DFT results

compound, space group, case, method, remark, result
CuMgVO₄, Cmcm, conduction electrons, r2SCAN with spin–orbit coupling, "The undoped crystal's own electrons and holes change the coefficient by 10 μV/K or more up to 10¹⁸ per cm³ at 900 K, and the second set's often at heavier doping and lower temperature too. Those values hang on the gap, and on giving electrons and holes the same relaxation time. r2SCAN usually makes a gap too narrow. HSE06 gives these bands a gap of 2.62 eV; The electrons are so heavy that they may hop rather than move in bands, which the calculation assumes", 600 K Seebeck coefficient when doped to 1e+18 carriers per cubic centimeter -820 uV/K; 600 K Seebeck coefficient when doped to 1e+19 carriers per cubic centimeter -622 uV/K; 600 K Seebeck coefficient when doped to 1e+20 carriers per cubic centimeter -423 uV/K; 600 K Seebeck coefficient when doped to 1e+21 carriers per cubic centimeter -228 uV/K
NaGaGe2O6, C2/c, electrons, r2SCAN with spin–orbit coupling, -, 600 K Seebeck coefficient when doped to 1e+18 carriers per cubic centimeter -445 uV/K; 600 K Seebeck coefficient when doped to 1e+19 carriers per cubic centimeter -252 uV/K; 600 K Seebeck coefficient when doped to 1e+20 carriers per cubic centimeter -92 uV/K
cubic elpasolite Cs₂KYF₆, -, conduction electrons, r2SCAN with spin–orbit coupling, -, 600 K Seebeck coefficient when doped to 1e+18 carriers per cubic centimeter -489 uV/K; 600 K Seebeck coefficient when doped to 1e+19 carriers per cubic centimeter -294 uV/K; 600 K Seebeck coefficient when doped to 1e+20 carriers per cubic centimeter -121 uV/K
LaAg₂BiS₄, P2/m, hole transport, HSE06 with spin–orbit coupling, -, 600 K Seebeck coefficient when doped to 1e+18 carriers per cubic centimeter 610 uV/K; 600 K Seebeck coefficient when doped to 1e+19 carriers per cubic centimeter 414 uV/K; 600 K Seebeck coefficient when doped to 1e+20 carriers per cubic centimeter 236 uV/K; 600 K Seebeck coefficient when doped to 1e+21 carriers per cubic centimeter 74 uV/K